Computed values

When an ultrathin sheet of HfS2 (+1% uniaxial strain along a shortest lattice vector) is calculated with PBE, the ΔE vs. the undeformed cell is 0.816 meV per atom and the uniaxial stress (tension positive) is 0.756 N/m.
We ran r2SCAN+rVV10 on ordered In0.25Ga0.75Se0.75S0.25 in No. 156 and found that its lowest Γ-point phonon frequency excluding acoustic modes (imaginary reported as negative) is 19.53 cm^-1.